First-principles data

| Crystal | Case | Theory | Remark | Result |
|---|---|---|---|---|
| Ir(c-C(CH2)CHCHCHCH)* → Ir* + c-C(CH2)CHCHCHCH* on Ir(211) | - | rev-vdW-DF2 | - | Ir-C distance in the transition state (breaking bond) 2.22 Å; magnitude of the transition state's imaginary frequency (rigid slab) 25 cm-1; net Bader charge on the adsorbate in the transition state -0.18 e; zero-point correction to the forward barrier -0.08 eV |
| monoclinic HfO2 (P21/c) alloyed with La and Ta at 3.12% and 3.12% of the metal sites, respectively | fully relaxed, single Hf30LaTaO64 SQS | LDA | not checked against measurements | energy relative to the polar Pca21 phase -39.8 meV per formula unit |